| compound | space group | theory | result |
|---|---|---|---|
| Cs<sub>6</sub>HgP<sub>2</sub>Te | No. 166 | GGA-PBE | enthalpy of formation -0.57 eV per atom |
| CsCu<sub>2</sub>As | No. 227 | r²SCAN+rVV10 | density 4.12 g/cm3; energy above the convex hull of competing phases 272 meV/atom; cohesion energy 3.06 eV per atom |
| LiCaSb | No. 194 | HSE | calculated minimum direct band gap 1.71 eV |
| Lu<sub>2</sub>O<sub>2</sub>IBr | No. 99 | HSEsol | mean atomic volume 21.4 A^3/atom |
| Ag<sub>2</sub>PbSnS<sub>4</sub> | No. 23 | r²SCAN+rVV10 | enthalpy of formation -0.38 eV per atom |
| Cs3N2Br9 | Cm | r²SCAN | enthalpy of formation -0.90 eV per atom |
| BiCdO<sub>2</sub>I | No. 38 | an optimally tuned hybrid (PBE-based, with a spin-orbit correction) | calculated direct–fundamental bandgap difference (optimally tuned hybrid functional) 0.13 eV |
| TiSiTe<sub>3</sub> | No. 2 | r²SCAN | mean atomic volume 30.0 A^3/atom |